Computed values

r²SCAN+rVV10 predicts that Rb2OsBr2Cl4 in #69 has a largest spin moment within a sphere of 1.18 μB.
r²SCAN+rVV10 gives Fr2NiVS4 in #70 a largest spin moment within a sphere of 0.77 μB.